DFT results

GGA-PBE run on In3AlGa2Se6, free-standing 2D crystal (remark: doubtful: the cell and its end members may not have kept one structure) finished: mixing energy relative to isostructural InGaSe2 and InAlSe2 sheets = -2.889 meV per atom
HSE run on In2AlGaSe4, free-standing 2D crystal (remark: doubtful: it includes the strain energy of another functional's geometry) finished: mixing energy relative to isostructural InGaSe2 and InAlSe2 sheets = -3.179 meV per atom